PBEsol gives Dy5Lu3Ir2In2 in F-43m, #216 a G of 35 GPa and a modulus of elasticity of 90 GPa.
r2SCAN predicts that Ca3Ru4Si4 in I4/mmm has a bulk modulus of 88 GPa.